We ran DD-r²SCAN on O on Ge's site in diamond-cubic Ge [Fd-3m] (in its lowest form at each charge) and found that its lowest eigenvalue of the elastic dipole tensor in charge state 0 (positive for lattice expansion) is -11.2 eV, its median of the three elastic dipole tensor eigenvalues for the defect with charge 0 (positive when the crystal tends to expand) is -10.8 eV and its largest principal value of the elastic dipole tensor in charge state 0 (positive for lattice expansion) is 4.0 eV. When Ti on Co's site in hcp Co [P63/mmc] is calculated with PBEsol (remark: the same calculation in RPBE missed its lab check), the lowest eigenvalue of the elastic dipole tensor (positive for lattice expansion) is 4.5 eV, the intermediate principal elastic dipole component (sign convention: positive = expansive) is 4.5 eV and the largest principal value of the elastic dipole tensor (positive for lattice expansion) is 5.2 eV. We ran DD-r²SCAN on a copper interstitial defect (Cu_i) in corundum (aluminum(III) oxide) (ground-state configuration in each charge state) (remark: not checked against measurements) and found that its lowest diagonal component of the elastic dipole tensor in its principal axes, for charge state +1 and a Fermi level at the valence band edge (positive if it swells the crystal) is 11.4 eV, its elastic dipole tensor, middle principal component, q = +1, EF at VBM, positive if the defect expands the lattice is 11.4 eV and its elastic dipole tensor, max. principal value (q = +1, EF at VBM, > 0 for expansion) is 29.4 eV. When Sb on N's site in wurtzite GaN [P63mc] (in its lowest form at each charge) is calculated with DD-r²SCAN (remark: not checked against measurements), the lowest diagonal component of the elastic dipole tensor in its principal axes, for charge state +1 and a Fermi level at the valence band edge (positive if it swells the crystal) is 26.2 eV, the elastic dipole tensor, middle principal component, q = +1, EF at VBM, positive if the defect expands the lattice is 31.9 eV and the elastic dipole tensor, max. principal value (q = +1, EF at VBM, > 0 for expansion) is 32.7 eV. When niobium on the indium site (NbIn) in bixbyite diindium trioxide (ground-state configuration in each charge state) is calculated with DD-r²SCAN (remark: not checked against measurements), the lowest diagonal component of the elastic dipole tensor in its principal axes, for charge state +2 and a Fermi level at the valence band edge (positive if it swells the crystal) is -2.4 eV, the elastic dipole tensor, middle principal component, q = +2, EF at VBM, positive if the defect expands the lattice is -2.4 eV and the elastic dipole tensor, max. principal value (q = +2, EF at VBM, > 0 for expansion) is -1.5 eV. We ran r2SCAN on silicon on the boron site (SiB) in cubic boron nitride [F-43m] (ground-state configuration in each charge state) (remark: not checked against measurements) and found that its lowest diagonal component of the elastic dipole tensor in its principal axes, for charge state -1 and a Fermi level at the valence band edge (positive if it swells the crystal) is 15.1 eV, its elastic dipole tensor, middle principal component, q = -1, EF at VBM, positive if the defect expands the lattice is 28.6 eV and its elastic dipole tensor, max. principal value (q = -1, EF at VBM, > 0 for expansion) is 32.6 eV. When Ag on Hf's site in monoclinic HfO2 [P21/c] (in its lowest form at each charge) is calculated with r2SCAN (remark: not checked against measurements), the lowest diagonal component of the elastic dipole tensor in its principal axes, for charge state -1 and a Fermi level at the valence band edge (positive if it swells the crystal) is 0.6 eV, the elastic dipole tensor, middle principal component, q = -1, EF at VBM, positive if the defect expands the lattice is 5.1 eV and the elastic dipole tensor, max. principal value (q = -1, EF at VBM, > 0 for expansion) is 10.9 eV. When yttrium on the germanium site (YGe) in tetragonal germanium(IV) oxide (ground-state configuration in each charge state) is calculated with HSEsol (remark: not checked against measurements), the lowest diagonal component of the elastic dipole tensor in its principal axes, for charge state -1 and a Fermi level at the valence band edge (positive if it swells the crystal) is 16.4 eV, the elastic dipole tensor, middle principal component, q = -1, EF at VBM, positive if the defect expands the lattice is 33.0 eV and the elastic dipole tensor, max. principal value (q = -1, EF at VBM, > 0 for expansion) is 34.6 eV. We ran r2SCAN on an indium interstitial defect (In_i) in monoclinic zirconium(IV) oxide (in the energetically most favorable arrangement on its migration route) (remark: a rival form or path lies close; not checked against measurements) and found that its lowest diagonal component of the elastic dipole tensor in its principal axes, for charge state +3 and a Fermi level at the valence band edge (positive if it swells the crystal) is 5.1 eV, its elastic dipole tensor, middle principal component, q = +3, EF at VBM, positive if the defect expands the lattice is 20.1 eV and its elastic dipole tensor, max. principal value (q = +3, EF at VBM, > 0 for expansion) is 27.6 eV. When a substitutional palladium dopant (PdSi) in diamond cubic elemental silicon [Fd-3m] (ground-state configuration in each charge state) is calculated with r2SCAN, the lowest diagonal component of the elastic dipole tensor in its principal axes, for charge state +1 and a Fermi level at the valence band edge (positive if it swells the crystal) is -3.9 eV, the elastic dipole tensor, middle principal component, q = +1, EF at VBM, positive if the defect expands the lattice is -3.0 eV and the elastic dipole tensor, max. principal value (q = +1, EF at VBM, > 0 for expansion) is 5.1 eV. We ran HSE06 on As on Si's site next to interstitial H in 4H-SiC [P63mc] (in its lowest form at each charge) (remark: the pair may not be bound; not checked against measurements) and found that its lowest diagonal component of the elastic dipole tensor in its principal axes, for charge state +2 and a Fermi level at the valence band edge (positive if it swells the crystal) is 0.8 eV, its elastic dipole tensor, middle principal component, q = +2, EF at VBM, positive if the defect expands the lattice is 5.7 eV and its elastic dipole tensor, max. principal value (q = +2, EF at VBM, > 0 for expansion) is 11.5 eV. We ran PBEsol on hafnium on the cobalt site (HfCo) in CaF2-type cobalt disilicide (remark: not checked against measurements) and found that its lowest eigenvalue of the elastic dipole tensor (positive for lattice expansion) is 5.1 eV, its intermediate principal elastic dipole component (sign convention: positive = expansive) is 25.7 eV and its largest principal value of the elastic dipole tensor (positive for lattice expansion) is 25.7 eV.